According to PET-OMAD-S (machine-learned potential), Y2HfTi3Ir4 (space group C222) (+1.6% uniaxial strain along [100], other dimensions held) (remark: without LO-TO splitting) has a highest zone-center phonon of 312 cm⁻¹.